Calculated properties

a-GaZnO (Ga:Zn = 5:1), O atom (bonded to 3 Ga and 1 Zn at 1.95 to 2.25 Å), quenched, defect-free, sample ID 1 / LAK on r2SCAN geometries (remark: such values missed their lab check; a learned potential made the glass; the sign means little, as η is near 1) / electric quadrupole coupling constant C_Q of the O-17 nucleus: -2.60 MHz